Crystal & Space group & Method & Formation energy [eV/atom] \\
\hline
GaAl₂BN₄ & I4̄, tetragonal & PET-OMat-S (machine-learned potential) & -1.0 \\
YGa₂Cu₃O₆ & C2/m, monoclinic & r²SCAN & -1.8 \\
tetragonal SrCuO₂ & - & optPBE-vdW & -1.9 \\
ordered Ta₀.₅Nb₀.₅AsP & Cm, monoclinic & GGA-PBEsol & -0.7 \\
Ge₂Nb₄GaSiSb₄ & I4̄2m, tetragonal & PET-OMat-S (machine-learned potential) & -0.3 \\
Hf₅Pd & P4/mmm, tetragonal & LDA & -0.2 \\
Zr2CO & R-3m & GGA-PBEsol & -1.9 \\
InGaAl₄N₃P₃ & Cm, monoclinic & HSE & -0.7 \\